{"compound": "Y4Ga2O9", "space_group": "P21/c", "method": "r²SCAN", "mean free path above which phonons carry half of the heat at 300 K (Boltzmann transport, r²SCAN) [nm]": 37.4, "4ph scattering rate Γ_4ph normalised by the total rate for heat-carrying modes at 300 K (BTE with r2SCAN force constants) [%]": 16.3}
{"compound": "PbNbO3", "space_group": "Imma", "method": "r²SCAN", "volume per atom [Å3/atom]": 13.3}
{"compound": "Sr2GdRuO6", "space_group": "P21/c", "method": "r²SCAN", "remark": "without scattering by spins", "phononic thermal conductivity κph parallel to the crystallographic a axis at 300 K from the BTE at the r2SCAN level [W/mK]": 2.87, "BTE-calculated b-direction phonon thermal conductivity κph at 300 K in r2SCAN [W/mK]": 2.89, "lattice thermal conductivity along the c axis at 300 K (BTE, r2SCAN) [W/mK]": 2.99, "isotropic average of the lattice thermal conductivity tensor at 300 K without isotopic disorder (phonon Boltzmann equation, r2SCAN meta-GGA) [W/mK]": 3.03, "r2SCAN-BTE phonon thermal conductivity at 300 K, maximised over all directions [W/mK]": 3.36}
{"compound": "zircon-type YPO4", "method": "HSE06", "magnetic moment [μB per atom]": 0.00}